We ran vdW-DF-C09 on CdZnSe2 (space group P63mc) and found that its average electron effective mass is 0.08 mₑ.
We ran DFT (LDA) on monoclinic CSnO4 (space group P21, monoclinic) and found that its average electron effective mass is 0.48 mₑ.
We ran DFT-r2SCAN on rhombohedral RbO3Br (space group R3m, rhombohedral) and found that its average electron effective mass is 0.74 mₑ.
When MgO (space group R-3m) (+1.5% biaxial strain in the (0001) plane, other dimensions held) is calculated with DFT-PBE, the average electron effective mass is 0.38 mₑ.
We ran DFT-PBEsol on cubic Sn2ScTaO6 (space group Fm-3m, cubic) (external pressure of 5 GPa) and found that its average electron effective mass is 0.24 mₑ.
We ran DFT-r2SCAN on orthorhombic SnSi5 (space group Imm2, orthorhombic) and found that its average electron effective mass is 0.27 mₑ.
We ran DFT-PBEsol on rhombohedral NaLiTa2O6 (space group R32, rhombohedral) (remark: doubtful) and found that its average electron effective mass is 0.57 mₑ.
When alpha-Bi2O3 (space group P21/c, monoclinic) ((010)-plane biaxial strain: +3%) is calculated with DFT-r2SCAN, the average electron effective mass is 0.75 mₑ.
When tetragonal InGa4P5 (space group I-4, tetragonal) (in the InGa4As5 lattice) is calculated with DFT-PBEsol, the average electron effective mass is 0.05 mₑ.
We ran DFT-PBE on Sr2SnZrO6 (space group Amm2) and found that its average electron effective mass is 0.31 mₑ.
When trigonal In3AlGa2P6 (space group P31m, trigonal) is calculated with optB86b-vdW, the average electron effective mass is 0.13 mₑ.
We ran WC on monoclinic LaYNb2O8 (space group C2, monoclinic) ((010)-plane biaxial strain: +4.5%) and found that its average electron effective mass is 1.24 mₑ.
When hexagonal Cs2CO3 (space group P63/mcm, hexagonal) (in the Tl2CO3 lattice) is calculated with DFT-PBE, the average electron effective mass is 0.54 mₑ.
When pyrochlore In2Ge2O7 ((110)-plane biaxial strain: +0.5%) is calculated with DFT-PBE, the average electron effective mass is 0.16 mₑ.
When monoclinic Sc2InGaS6 (space group Cm, monoclinic) is calculated with DFT (LDA) (remark: doubtful), the average electron effective mass is 0.84 mₑ.
When trigonal InGa3Se3S (space group P3m1, trigonal) (external pressure of 3 GPa) is calculated with LDA+SOC, the average electron effective mass is 0.09 mₑ.
When monoclinic Pb3Ti2SnO9 (space group Pm, monoclinic) is calculated with LAK, the average electron effective mass is 1.54 mₑ.
We ran DFT-PBEsol on a two-dimensional structure of HfZrSeS3O2 and found that its average electron effective mass is 0.83 mₑ.
We ran DFT (LDA) on monoclinic Ba3Sn2As4 (space group P21/c, monoclinic) and found that its average electron effective mass is 0.54 mₑ.
When monoclinic Cd4SbB3O10 (space group Cm, monoclinic) ((010)-plane biaxial strain: -3%) is calculated with DFT (LDA), the average electron effective mass is 0.95 mₑ.
When cubic AlB3P4 (space group P-43m, cubic) (+1.5% uniaxial deformation along [111]) is calculated with PW91, the average electron effective mass is 0.38 mₑ.
When cubic perovskite CaHfO3 (space group Pm-3m, cubic) (external pressure of 6 GPa) is calculated with DFT-PBE, the average electron effective mass is 0.51 mₑ.
When hexagonal SrHfO3 (space group P63/mmc, hexagonal) is calculated with AM05, the average electron effective mass is 0.58 mₑ.
When rhombohedral AgLiNb2O6 (space group R3, rhombohedral) (in the NaLiNb2O6 lattice) is calculated with optB88-vdW (remark: doubtful), the average electron effective mass is 1.30 mₑ.
When H2ZrTeO6 (space group R-3) is calculated with DFT-r2SCAN, the average electron effective mass is 1.03 mₑ.
When trigonal Cs2RbGe3I9 (space group P-3m1, trigonal) is calculated with DFT-PBEsol, the average electron effective mass is 0.10 mₑ.
When monoclinic Sc4GaAl3N8 (space group Pm, monoclinic) (-1% uniaxial deformation along [100]) is calculated with DFT-PBEsol (remark: doubtful), the average electron effective mass is 0.22 mₑ.
We ran GFN1-xTB (tight binding) on rhombohedral SnSi6C7 (space group R3m, rhombohedral) (external pressure of 8 GPa) and found that its average electron effective mass is 0.75 mₑ.
When MgCdGa2Al2O8 (space group Imm2) is calculated with DFT-r2SCAN, the average electron effective mass is 0.31 mₑ.
We ran DFT (LDA) on W3MoO12 (space group P4/mmm) (remark: doubtful: the gap is so narrow that the bands may be inverted) and found that its average electron effective mass is 0.21 mₑ.
When K2La2SiC3O12 (space group Pm) (+2.25% biaxial strain in the (001) plane, other dimensions held) is calculated with DFT-PBEsol, the average electron effective mass is 0.93 mₑ.
We ran DFT-PBE on tetragonal Nb2O5 (space group I4/mmm, tetragonal) (remark: doubtful) and found that its average electron effective mass is 0.38 mₑ. In the lab, Nb2O5 (phase not stated) shows an electron mass of 3 m_e (density-of-states).